Simulation summary

When Au4Ag4Mg (I4/mmm) is calculated with r2SCAN meta-GGA, the volume is 17.4 Å³/atom.
We ran r2SCAN meta-GGA on La5Ta2O12 (C2/m) and found that its elastic constant (C44) is 44.9 GPa, its elastic constant (C55) is 57.3 GPa, its elastic constant (C66) is 53.7 GPa, its elastic constant (C15) is 5.0 GPa, its elastic constant (C25) is 0.3 GPa and its elastic constant (C35) is 4.3 GPa.
We ran r²SCAN+rVV10 on C20H24N2O6 (P-1) and found that its theoretical band gap is 2.20 eV.
When In2AuAg8 (C2/m) is calculated with r2SCAN meta-GGA, the volume is 18.2 Å³/atom.
We ran r2SCAN meta-GGA on CsPu(AsO4)2 (P-3) and found that its site moments (Pu) is 2.78 μB.
We ran r²SCAN+rVV10 on CsKSiSe2S (C2/m) and found that its mean Bader basin volume (Cs) is 38.9 Å³, its mean Bader basin volume (K) is 22.8 Å³, its mean Bader basin volume (Si) is 7.4 Å³, its mean Bader basin volume (Se) is 44.1 Å³ and its mean Bader basin volume (S) is 34.8 Å³.
We ran r²SCAN+rVV10 on SnThIn2Te4 (P2/m) and found that its mean Bader basin volume (In) is 29.9 Å³, its mean Bader basin volume (Th) is 24.7 Å³, its mean Bader basin volume (Sn) is 26.2 Å³ and its mean Bader basin volume (Te) is 41.9 Å³.
We ran r²SCAN+U on CoAs2Te2O10 (P-1) and found that its electrons per atom (filled shells, Co 3d) is 7.2, its band centre from the valence band top (filled shells, Co 3d) is -2.21 eV, its electrons per atom (filled shells, As 4s) is 0.7, its band centre from the valence band top (filled shells, As 4s) is -10.21 eV, its electrons per atom (filled shells, As 4p) is 1.2 and its band centre from the valence band top (filled shells, As 4p) is -6.13 eV.
We ran r²SCAN+rVV10 on TiUK2Se4 (P2/m) and found that its hole mass (along b) is 0.49 m_e and its hole mass (at 4° from the normal to the bc plane) is 25 m_e.
When PtRh2Ru2 (P-3m1) is calculated with r2SCAN meta-GGA, the absorption of a small sphere in water (400 to 700 nm) is 6.3 μm²/μm³ and the absorption of a small sphere in water (700 to 1350 nm) is 2.0 μm²/μm³.
We ran r2SCAN meta-GGA on RhNi2Te4 (Imma) and found that its theoretical band gap with spin-orbit coupling is 0.00 eV.
When Sn2NiSc8 (C2/m) is calculated with r2SCAN meta-GGA, the magnetic moment is 0.17 μB/atom.
When Rh6RuCr3 (P2_1/m) is calculated with r2SCAN meta-GGA, the mean Bader basin volume (Cr) is 10.0 Å³, the mean Bader basin volume (Ru) is 14.0 Å³ and the mean Bader basin volume (Rh) is 15.2 Å³.
When IrNi2Zr (Pmmn) is calculated with r2SCAN meta-GGA, the states at Fermi level with spin-orbit coupling is 0.69 per eV per atom and the cohesive energy with spin-orbit coupling is 5.80 eV/atom.
We ran r²SCAN+rVV10 on Hg2TlLiI6 (R-3) and found that its mean Bader basin volume (Li) is 4.1 Å³, its mean Bader basin volume (Tl) is 32.6 Å³, its mean Bader basin volume (Hg) is 30.7 Å³ and its mean Bader basin volume (I) is 49.7 Å³.
We ran r2SCAN meta-GGA on Cu2ZrP2 (P-3m1) and found that its states at the Fermi level is 0.11 per eV per atom.